[SevenNet-l3i5 (machine-learned potential)] Ga7P5Sb2 (R3m), +0.75% biaxial strain in the (10-10) plane: total energy per atom referenced to zero strain = 0.921 meV per atom, mean biaxial stress (tension positive) = 0.851 GPa
[PET-OMAD-S+D3(BJ) (machine-learned potential)] Ga₂InTeSe₂ (P3m1), (0001) in-plane biaxial strain of +2%, no out-of-plane cell relaxation: total energy per atom referenced to zero strain = 6.500 meV per atom, mean biaxial stress (tension positive) = 1.904 GPa
[MACE-MPA-0 (machine-learned potential)] CaEu2Al6Ge6 (P-31m), -3% biaxial strain in the (0001) plane: total energy per atom referenced to zero strain = 12.04 meV per atom, mean biaxial stress (tension positive) = -3.048 GPa
[CHGNet 0.3.0 (machine-learned potential)] manganese selenate (Cmcm), (001) in-plane biaxial strain of -2.25%, no out-of-plane cell relaxation: total energy per atom referenced to zero strain = 5.325 meV per atom, mean biaxial stress (tension positive) = -2.963 GPa
[SevenNet-l3i5 (machine-learned potential)] B2 iron monoaluminide, uniaxial [110] strain of -2%: total energy per atom referenced to zero strain = 4.181 meV per atom, stress along the uniaxial loading direction (positive for tension) = -5.652 GPa
[r²SCAN] Ag9Cu3Sn4 (Pm), -1.5% biaxial strain in the (010) plane (remark: doubtful): total energy per atom referenced to zero strain = 3.515 meV per atom
[MACE-MPA-0 (machine-learned potential)] CoCu2Al4 (C2/m), +1% biaxial strain in the (001) plane: total energy per atom referenced to zero strain = 1.170 meV per atom, mean biaxial stress (tension positive) = 1.359 GPa
[rMS-RPBEl] Al3B4P5As2 (Imm2), +1.5% biaxial strain in the (010) plane: total energy per atom referenced to zero strain = 6.054 meV per atom, mean biaxial stress (tension positive) = 4.013 GPa
[CHGNet 0.3.0 (machine-learned potential)] Ni₅Sc (P6/mmm), under +6.75% shear between [11̄00] and [112̄0]: total energy per atom referenced to zero strain = 8.843 meV per atom, shear stress σ_s = 3.468 GPa
[vdW-DF] stannite-type copper cadmium tin selenide, uniaxial [100] strain of -3%: total energy per atom referenced to zero strain = 1.979 meV per atom, stress along the uniaxial loading direction (positive for tension) = -0.745 GPa
[MACE-MPA-0 (machine-learned potential)] NiSc₃ (Cmcm), (001) in-plane biaxial strain of -4.5%, no out-of-plane cell relaxation: total energy per atom referenced to zero strain = 38.28 meV per atom, mean biaxial stress (tension positive) = -7.410 GPa
[GGA-PBEsol] SnGe₂C₃Si₂ (P1), (001) in-plane biaxial strain of +2.4%, no out-of-plane cell relaxation: total energy per atom referenced to zero strain = 15.69 meV per atom, mean biaxial stress (tension positive) = 7.136 GPa
[r²SCAN] HfO2 (Pca21), +1.12% shear strain between [010] and [001]: total energy per atom referenced to zero strain = 0.425 meV per atom, shear stress σ_s = 1.090 GPa
[r²SCAN] vanadium monoselenide (P6₃/mmc), -2.4% (101̄0) biaxial strain (remark: not the ground state; doubtful): total energy per atom referenced to zero strain = 10.28 meV per atom
[r²SCAN] Mg4WTe3O16 (C2), -3% biaxial strain in the (001) plane, other dimensions held (remark: doubtful: two programs disagree under PBEsol): total energy per atom referenced to zero strain = 23.61 meV per atom
[GGA-PBEsol] TiSn3S6Se2 (C2), -1.6% biaxial strain in the (100) plane: total energy per atom referenced to zero strain = 2.371 meV per atom, mean biaxial stress (tension positive) = -0.985 GPa
[LDA] ordered Sn₀.₅Ge₀.₅ (Amm2), uniaxial [100] strain of -0.5% (remark: doubtful): total energy per atom referenced to zero strain = 0.223 meV per atom
[MACE-MPA-0 (machine-learned potential)] B1 niobium carbide, under +2.25% shear between [110] and [001]: total energy per atom referenced to zero strain = 2.534 meV per atom, shear stress σ_s = 3.158 GPa
[PET-OMAD-S (machine-learned potential)] ordered Cd₀.₆Zn₀.₄Te (Cm), -0.8% (100) biaxial strain: total energy per atom referenced to zero strain = 0.830 meV per atom, mean biaxial stress (tension positive) = -0.539 GPa
[CHGNet 0.3.0 (machine-learned potential)] Co₈Mn₄VTa₃ (Pm3̄m), +1% (111) biaxial strain: total energy per atom referenced to zero strain = 1.511 meV per atom, mean biaxial stress (tension positive) = 1.771 GPa
[MACE-MPA-0 (machine-learned potential)] PdPt₄MgSb (P4/mmm), -0.75% (001) biaxial strain: total energy per atom referenced to zero strain = 1.125 meV per atom, mean biaxial stress (tension positive) = -1.424 GPa
[GAM] CuAuBr₆ (R3̄), -3% (0001) biaxial strain: total energy per atom referenced to zero strain = 2.948 meV per atom, mean biaxial stress (tension positive) = -0.419 GPa
[MACE-MPA-0 (machine-learned potential)] Ni₅Pu (P6/mmm), +1% (0001) biaxial strain: total energy per atom referenced to zero strain = 2.276 meV per atom, mean biaxial stress (tension positive) = 2.622 GPa
[r²SCAN] Cd3GeS3Te (Amm2), -4.5% biaxial strain in the (001) plane, other dimensions held (remark: doubtful: two programs disagree under PBEsol): total energy per atom referenced to zero strain = 39.34 meV per atom
[PET-OMat-S (machine-learned potential)] ordered Hf₀.₅Zr₀.₅Fe₂ (F4̄3m), uniaxial [001] strain of +1%: total energy per atom referenced to zero strain = 0.618 meV per atom, stress along the uniaxial loading direction (positive for tension) = 1.395 GPa
[MACE-MPA-0 (machine-learned potential)] hexagonal cadmium telluride, under +1.5% shear between [0001] and [112̄0]: total energy per atom referenced to zero strain = 0.257 meV per atom, shear stress σ_s = 0.149 GPa
[rev-vdW-DF2] mercurous sulfate (P2/c), uniaxial [010] strain of -1.6%: total energy per atom referenced to zero strain = 0.396 meV per atom, stress along the uniaxial loading direction (positive for tension) = -0.382 GPa
[r²SCAN] BiNiRhSrSb (P4/nmm), under +4.5% shear between [100] and [001] (remark: doubtful): total energy per atom referenced to zero strain = 4.356 meV per atom
[PET-OMat-S (machine-learned potential)] Pt₂NdSiGe (I4mm), under +1.2% shear between [001] and [100]: total energy per atom referenced to zero strain = 0.541 meV per atom, shear stress σ_s = 0.760 GPa
[r²SCAN] aluminum telluride (I4₁md), +3.6% axial strain along [110] at fixed cross-section: total energy per atom referenced to zero strain = 5.320 meV per atom, stress along the uniaxial loading direction (positive for tension) = 1.324 GPa
[SevenNet-l3i5 (machine-learned potential)] CuPdCo₄ (P6̄), uniaxial [112̄0] strain of +1.6%: total energy per atom referenced to zero strain = 1.433 meV per atom, stress along the uniaxial loading direction (positive for tension) = 2.442 GPa
[r²SCAN] Pb₂WMoHf₄ (P4/mmm), +3% (100) biaxial strain (remark: doubtful): total energy per atom referenced to zero strain = 16.08 meV per atom